Simulation summary

PET-OMat-S (machine-learned potential) predicts that tetragonal Al8 Co1 Fe1 Ti2 (I4/mmm, no. 139) (remark: without LO-TO splitting) has a highest phonon wavenumber at q = 0 (without LO–TO splitting) of 408 cm-1.
r²SCAN predicts that CrB-type YGe (+2.4% [010]/[100] shear strain) (remark: without LO-TO splitting) has a highest phonon wavenumber at q = 0 (without LO–TO splitting) of 207 cm-1.
GGA-PBEsol predicts that MnInNO (Pmc21) (on the lattice of MgInNO) (remark: without LO-TO splitting) has a highest phonon wavenumber at q = 0 (without LO–TO splitting) of 512 cm-1.
HSE predicts that cubic Ru3 Si1 (Fm-3m, no. 225) (at the lattice parameters of Fe3Si) (remark: without LO-TO splitting) has a highest phonon wavenumber at q = 0 (without LO–TO splitting) of 319 cm-1.
MACE-MPA-0+D3(BJ) (machine-learned potential) predicts that orthorhombic Al1 As2 Ga3 Sb2 (Pmm2, no. 25) ((100) plane strained biaxially by -0.8%) (remark: without LO-TO splitting) has a highest phonon wavenumber at q = 0 (without LO–TO splitting) of 331 cm-1.
r²SCAN gives monoclinic Cu2 Ge1 Hg1 S2 Te2 (C2, no. 5) (remark: without LO-TO splitting) a highest phonon wavenumber at q = 0 (without LO–TO splitting) of 333 cm-1.
HSE gives Rh2As (Fm-3m) (remark: without LO-TO splitting) a highest phonon wavenumber at q = 0 (without LO–TO splitting) of 250 cm-1.
MACE-MPA-0 (machine-learned potential) predicts that orthorhombic La1 Ni2 Zr1 (Amm2, no. 38) (remark: without LO-TO splitting) has a highest phonon wavenumber at q = 0 (without LO–TO splitting) of 167 cm-1.
Experimentally, MgWO4 (P2/c) has a highest zone-centre phonon of 916.8 cm⁻¹ (wolframite, 298 K, highest Raman-active mode, Ag; infrared modes not listed, Raman spectroscopy). GGA-PBEsol gives wolframite-type MgWO4 (remark: without LO-TO splitting) a highest phonon wavenumber at q = 0 (without LO–TO splitting) of 902 cm-1.
PET-OMat-S+D3(BJ) (machine-learned potential) gives trigonal S4 Se2 Sn2 Zr1 (P3m1, no. 156) (remark: without LO-TO splitting) a highest phonon wavenumber at q = 0 (without LO–TO splitting) of 346 cm-1.
GGA-PBEsol predicts that orthorhombic Al3 P1 Sb2 (Imm2, no. 44) ((001) plane strained biaxially by +3%) (remark: without LO-TO splitting) has a highest phonon wavenumber at q = 0 (without LO–TO splitting) of 397 cm-1.
PET-OMAD-S (machine-learned potential) gives Ti2TaNbCu8 (C2/m) (-2% biaxial strain in the (010) plane) (remark: without LO-TO splitting) a highest phonon wavenumber at q = 0 (without LO–TO splitting) of 302 cm-1.